crystal	case	method	remark	result
Ru (0001), bare	reaction [C5H6O2]H* + CoCp2 → [C5H6O2]Co(C5H5)* + CpH (CoCp2 = bis(cyclopentadienyl)cobalt) at a full inhibitor layer of acetylacetone (enol) (bound by Hacac → C5H7O2* + ½ H2; 2.5 per nm²), lateral cell area: 1.57 nm²	optB88-vdW//r²SCAN+rVV10	not checked against measurements	ΔE_TS (vs. separated reactants) 0.99 eV; activation barrier from the adsorbed state 2.10 eV; final-state energy with products adsorbed, relative to reactants at infinite separation -0.05 eV; reaction energy to the fully separated products, referenced to the separated reactants 0.45 eV
a-SiO2 in the dried state (surface concentration of free OH: 1.4/nm²) with Si sites that are strained and exposed	reaction Mo(PhEt)2 → Mo(PhEt)* + PhEt (with further changes of bonds; Mo(PhEt)2 = bis(ethylbenzene)molybdenum), supercell area 1.45 nm², p_gas = 10 Pa	transition-state theory on r²SCAN+rVV10	this method missed its lab check on sticking probabilities; a lower path may exist; a spin crossing wasn't calculated; one patch of a glass that a learned potential made; other bonds change too; the path was followed in a higher electronic state; the saddle may be that of another motion; the slab has a lower form	k_B T² d ln k/dT for the reaction from the adsorbed state at 250 °C 1.16 eV; log10 of the attempt frequency for reaction from the adsorbed state in s⁻¹ at 250 °C 13.8; decadic logarithm of the rate coefficient in s⁻¹ for reaction out of the adsorbed state at 250 °C 2.6; log10(k_−1/s⁻¹) for the reverse step at 250 °C 4.4; log10 of the reaction probability per surface collision at 250 °C -7.5
TiN(111) ending in a complete oxygen layer at the would-be nitrogen sites, with every third O atom bonded to H	reaction Mo(PhEt)2 → MoC8H10(H)* + C8H10* (addition of the surface's O-H to its PhEt ligand and its Mo, with what it took from the surface in brackets, in which further bonds part too; Mo(PhEt)2 = bis(ethylbenzene)molybdenum), lateral cell area: 1.62 nm²	rev-vdW-DF2//r²SCAN+rVV10	not checked against measurements	energy of the adsorbed products relative to the separated reactants, with surface annealing -1.25 eV
amorphous HfO2 with 6.7 × 10¹⁴ F atoms/cm²	tricarbonyl(trimethylenemethane)ruthenium adsorbed on a full inhibitor layer of butanethiol (bound by BuSH + F* → C4H9S* + HF; 4.2 per nm²), supercell area 1.19 nm², p_gas = 10 Pa	transition-state theory on ωB97M-V//r²SCAN+rVV10	not checked against measurements; one patch of a glass that a learned potential made; the slab has a lower form; with estimated vibrations	log10 θ_mol,eq (fractional, non-reactive) at 250 °C -7.1
Cu (111), bare	(1-ethyl-1,4-cyclohexadiene)(ethylbenzene)ruthenium adsorbed on a full inhibitor layer of acetic acid (bound by AcOH → C2H3O2* + ½ H2; 6.7 per nm²), less one molecule per cell,, lateral cell area: 1.48 nm²	transition-state theory on optB88-vdW//r²SCAN+rVV10	not checked against measurements; with estimated vibrations	Arrhenius parameter E_a of molecular desorption at 250 °C 0.76 eV; log10 of the molecular desorption rate constant in s⁻¹ at 150 °C 10.0; log10 of the molecular desorption rate constant in s⁻¹ at 250 °C 11.8; log10 of the molecular desorption rate constant in s⁻¹ at 350 °C 12.9
W (110), bare	reaction [C4H9S]* + WOCl4 → Cl* + [C4H9S]WOCl3 at a full inhibitor layer of butanethiol (bound by BuSH → C4H9S* + ½ H2; 6.1 per nm²), lateral cell area: 1.48 nm²	rev-vdW-DF2//r²SCAN+rVV10	not checked against measurements; from a constrained structure, not a true saddle; the top may be a constrained point on the way into the layer	ΔE_TS (vs. separated reactants) 3.21 eV
hydroxylated (0001) face of hexagonal La2O3 at an areal OH density of 10.0 nm⁻²	reaction O-H* + Ru(EtCp)2 → O-Ru(EtCp)* + EtCpH (Ru(EtCp)2 = bis(ethylcyclopentadienyl)ruthenium), supercell area 1.20 nm², p_gas = 10 Pa	transition-state theory on r²SCAN+rVV10	not checked against measurements; the slab has a lower form; the surface has many forms, and lower ones may exist	−k_B d ln k_des/d(1/T) of the gaseous product at 250 °C 0.75 eV; base-10 logarithm of the Arrhenius A factor for release of the gaseous product from the surface, in s⁻¹, at 250 °C 19.1; log10[k_des(product) (s⁻¹)] at 250 °C 11.8
Si(100)(2×1) saturated with one NH2/H pair per dimer (all NH2 on one side of the row)	reaction [C4H9S]* + Hf(NMe2)4 → NMe2* + [C4H9S]Hf(NMe2)3 (Hf(NMe2)4 = tetrakis(dimethylamido)hafnium) at a full inhibitor layer of butanethiol (bound by BuSH + NH2* → C4H9S* + NH3; 3.4 per nm²), supercell area 1.18 nm², p_gas = 10 Pa	transition-state theory on optB88-vdW//r²SCAN+rVV10	not checked against measurements; with estimated vibrations	k_B T² d ln k/dT for the reaction from the adsorbed state at 250 °C 2.20 eV; decadic logarithm of the rate coefficient in s⁻¹ for reaction out of the adsorbed state at 250 °C -11.3; log10(k_−1/s⁻¹) for the reverse step at 250 °C -11.6; log10[k_des(product) (s⁻¹)] at 250 °C 9.7; log10 of the reaction probability per surface collision at 250 °C -22.6